Computed values

The reaction Si-H* + WCl5 → Si-WCl4* + HCl (ligand exchange on a hydrogen-ended surface) on 2×1-reconstructed Si(100) surface with each dimer atom capped by a single hydrogen atom (in-plane supercell area of 1.18 nm²) was studied in r²SCAN+rVV10, where its TS bond length of the new H-Cl bond equals 1.46 Å, its TS bond length of the new W-Si bond equals 2.73 Å, its TS bond length of the scissile Si-H bond equals 1.96 Å, its TS bond length of the scissile W-Cl bond equals 2.68 Å and its lower bound on the magnitude of the unstable-mode frequency at the transition state equals 283 1/cm.